First-principles data

rev-vdW-DF2 predicts that Al$_{2}$TeS$_{4}$ (C2/m, monoclinic) has an average electron effective mass of 0.38 m0.
PET-OMAD-S (machine-learned potential) predicts that Zr3MoRu2 (P4/mmm) has a c$_{44}$ of 41.46 GPa, a VRH Poisson's ratio of 0.342, a longitudinal sound velocity v$_{l}$ (polycrystalline) of 5.168 km/s, a transverse elastic wave velocity in the polycrystal of 2.530 km/s and a Θ$_{D}$ (elastic) of 327.7 K.
r²SCAN+SOC gives Zn$_{3}$PBrI$_{2}$ (Pm, monoclinic) an E$_{f}$ of -0.7 eV/atom.
G0W0+BSE gives RbAg$_{2}$YCl$_{6}$ (R$\bar{3}$, rhombohedral) a binding energy of the first direct exciton of 1.291 eV, a lowest bright exciton energy of 4.832 eV and an index of refraction at 589 nm (excitons included) of 1.722.